Simulation summary

DD-PBE0 on HSE06 geometries gives Au_Si in 3C-silicon carbide (space group F-43m) (3C polytype, charge +2, spin 1/2, about C3v symmetry, nucleus: Si with 4 C at 1.87 to 1.88 Å, 1.88 Å from the atom with the most spin, mean of 3 alike) a Voronoi atomic spin population ρ of 0.007 electrons.
HSE06 predicts that the Al_Si–Ti_Hf complex in hafnon (hafnium silicate) (charge +2, spin 3/2, about C1 symmetry, nucleus: Ti with 7 O at 1.93 to 2.30 Å, part of the defect, 4.64 Å from the atom with the most spin) has a Voronoi atomic spin population ρ of -0.036 electrons, a l = 0 projected spin population in the atom's PAW sphere of -0.002 electrons, a site-projected net spin of p character (PAW sphere) of -0.004 electrons and an integrated d spin density inside the atomic PAW sphere of -0.034 electrons.
DD-PBE0 on HSE06 geometries gives the Si_Ga–V_Ga complex in zincblende gallium arsenide (space group F-43m) (charge -1, spin 1/2, about C1 symmetry, nucleus: As with 3 Ga at 2.45 Å, with the most spin) a Voronoi atomic spin population ρ of 0.357 electrons.
DD-PBE0 on HSE06 geometries predicts that the Ta_Hf–Zr_Hf complex in baddeleyite-type hafnia (charge 0, spin 1/2, about C1 symmetry, nucleus: Zr with 7 O at 2.04 to 2.28 Å, part of the defect, 3.4 Å from the atom with the most spin) has a Voronoi atomic spin population ρ of 0.019 electrons.
HSE06 predicts that Al on Zr's site next to a vacancy of O in HfZrO4 (space group Pc) (polar orthorhombic phase, Hf and Zr in alternate (001) planes, charge 0, spin 1/2, on the O site with 2 Hf and 2 Zr at a mean 2.19 Å, about C1 symmetry, nucleus: Hf with 6 O at 2.03 to 2.25 Å, 3.44 Å from the atom with the most spin) has a Voronoi atomic spin population ρ of 0.126 electrons, a l = 0 projected spin population in the atom's PAW sphere of 0.001 electrons, a site-projected net spin of p character (PAW sphere) of 0.004 electrons and an integrated d spin density inside the atomic PAW sphere of 0.061 electrons.
DD-PBE0 on HSE06 geometries predicts that a defect pair of substitutional gold and the vanadium interstitial in silicon-I (charge -1, spin 3/2, about C3v symmetry, nucleus: Si with 3 Si at 2.34 to 2.35 Å, 1 Au at 2.46 Å and 1 V at 2.72 Å, 2.72 Å from the atom with the most spin, mean of 3 alike) (remark: sensitive to the k-mesh) has a Voronoi atomic spin population ρ of 0.009 electrons.
r2SCAN on HSE06 geometries gives Al on Si's site next to S on O's site in α-quartz SiO2 (space group P3221) (charge +2, spin 1/2, about C1 symmetry, nucleus: Si with 3 O at 1.58 to 1.59 Å and 1 S at 2.35 Å, 2.35 Å from the atom with the most spin) a Voronoi atomic spin population ρ of -0.003 electrons.
HSE06 gives In on Sn's site next to Nb on Sn's site in rutile SnO2 (space group P42/mnm) (charge +1, spin 1/2, about Cs symmetry, nucleus: Sn with 6 O at 2.05 to 2.11 Å, 4.9 Å from the atom with the most spin, mean of 2 alike) a Voronoi atomic spin population ρ of 0.000 electrons.
DD-PBE0 on HSE06 geometries predicts that N on P's site next to interstitial H in zinc-blende GaP (space group F-43m) (charge 0, spin 1/2, about C3v symmetry, nucleus: P with 4 Ga at 2.36 Å, 9.97 Å from the atom with the most spin, mean of 3 alike) has a Voronoi atomic spin population ρ of 0.002 electrons.
HSE06 gives the Y_La–Y_La complex in A-type lanthana (charge -1, spin 1/2, about C1 symmetry, nucleus: La with 7 O at 2.36 to 2.89 Å, 3.73 Å from the atom with the most spin) (remark: the defect's images may have set the spin's place) a Voronoi atomic spin population ρ of 0.064 electrons, a site-projected net spin of p character (PAW sphere) of 0.002 electrons, an integrated d spin density inside the atomic PAW sphere of 0.029 electrons and a f component of the site's PAW-sphere spin magnetisation of 0.008 electrons.
DD-PBE0 on HSE06 geometries gives Pt_Al in wurtzite aluminum nitride (charge +1, spin 1, about C3v symmetry, nucleus: Al with 4 N at 1.87 to 1.91 Å, 2.99 Å from the atom with the most spin, mean of 3 alike) a Voronoi atomic spin population ρ of 0.002 electrons.
DD-PBE0 on HSE06 geometries gives Hg_Si in zincblende Si0.5Ge0.5 (an ordered alloy, charge +1, spin 3/2, about Td symmetry, nucleus: Si with 4 Ge at 2.38 to 2.40 Å, 3.96 Å from the atom with the most spin, mean of 12 alike) (remark: the ground state is unsure; probably depends on the cell's size; sensitive to the k-mesh) a Voronoi atomic spin population ρ of 0.036 electrons.
r2SCAN on HSE06 geometries predicts that Nb_C in carbon (space group Fd-3m) (charge 0, spin 1/2, about D2d symmetry, nucleus: C with 4 C at 1.54 to 1.56 Å, 2.96 Å from the atom with the most spin, mean of 4 alike) has a Voronoi atomic spin population ρ of -0.001 electrons.
r2SCAN on HSE06 geometries predicts that Ga_P in zincblende indium phosphide (space group F-43m) (charge 0, spin 1, about C3v symmetry, nucleus: P with 4 In at 2.53 to 2.56 Å, 4.34 Å from the atom with the most spin, mean of 3 alike) (remark: the ground state is unsure) has a Voronoi atomic spin population ρ of 0.027 electrons.
HSE06 predicts that Ag_Ti in rutile titanium dioxide (charge -2, spin 1/2, about C2h symmetry, nucleus: Ti with 6 O at 1.87 to 2.05 Å, 3.49 Å from the atom with the most spin, mean of 2 alike) has a Voronoi atomic spin population ρ of 0.011 electrons, a site-projected net spin of p character (PAW sphere) of 0.001 electrons and an integrated d spin density inside the atomic PAW sphere of 0.011 electrons.
DD-PBE0 on HSE06 geometries gives Cr on Ge's site in diamond-cubic Ge (space group Fd-3m) (at the measured lattice, charge -1, spin 3/2, about C3v symmetry, nucleus: Ge with 4 Ge at 2.43 to 2.46 Å, 3.96 Å from the atom with the most spin, mean of 3 alike) (remark: may be spin-contaminated; sensitive to the k-mesh) a Voronoi atomic spin population ρ of 0.000 electrons.
r2SCAN on HSE06 geometries gives the Mn_Ga–Sn_Ga complex in alpha-gallium nitride (charge +1, spin 2, about C1 symmetry, nucleus: Sn with 4 N at 2.02 to 2.05 Å, part of the defect, 3.27 Å from the atom with the most spin) a Voronoi atomic spin population ρ of 0.010 electrons.
PBEsol on HSE06 geometries predicts that Rh on Zn's site in wurtzite ZnO (space group P63mc) (charge +1, spin 1, about C3v symmetry, nucleus: Rh with 5 O at 2.04 to 2.08 Å, part of the defect and with the most spin) has a Voronoi atomic spin population ρ of 1.284 electrons.
PBEsol on HSE06 geometries predicts that the N_O–Si_Y complex in cubic yttria (charge +3, spin 1/2, on the Y site with 6 O at a mean 2.28 Å, about C1 symmetry, nucleus: Si with 3 O at 1.64 to 1.66 Å and 1 N at 1.81 Å, part of the defect, 1.81 Å from the atom with the most spin) has a Voronoi atomic spin population ρ of 0.004 electrons.
DD-PBE0 on HSE06 geometries predicts that Mn_Zr in monoclinic zirconium dioxide (space group P21/c) (charge -2, spin 5/2, about C1 symmetry, nucleus: Zr with 7 O at 1.97 to 2.33 Å, 3.85 Å from the atom with the most spin) has a Voronoi atomic spin population ρ of 0.011 electrons.
PBEsol on HSE06 geometries predicts that the Al_Si–B_Si complex in disilicon dinitride oxide (space group Cmc21) (charge +1, spin 3/2, about C1 symmetry, nucleus: Si with 1 O at 1.60 Å and 3 N at 1.70 to 1.77 Å, 3.45 Å from the atom with the most spin) has a Voronoi atomic spin population ρ of -0.001 electrons.
HSE06 gives the F_O–Hf_Al complex in α-aluminum oxide (charge -1, spin 1/2, about C1 symmetry, nucleus: Hf with 5 O at 2.05 to 2.37 Å and 1 F at 2.11 Å, part of the defect and with the most spin) a Voronoi atomic spin population ρ of 0.508 electrons, a l = 0 projected spin population in the atom's PAW sphere of 0.004 electrons, a site-projected net spin of p character (PAW sphere) of 0.010 electrons and an integrated d spin density inside the atomic PAW sphere of 0.422 electrons.